| formula | space group | case | theory | result | lab value |
|---|---|---|---|---|---|
| Ca2Cu2ZnO2S2 | I4/mmm | +3% biaxial strain in the (100) plane, other dimensions held | DFT (PBEsol) | calculated band gap 0.6 eV | - |
| R-Nb2O5 | C2/m | +1% biaxial strain in the (010) plane | DFT (r2SCAN) | electron effective mass m* 0.69 mₑ | Nb2O5 (α): electron mass = 4 m_e (oxygen-deficient, n-type, Seebeck effect) |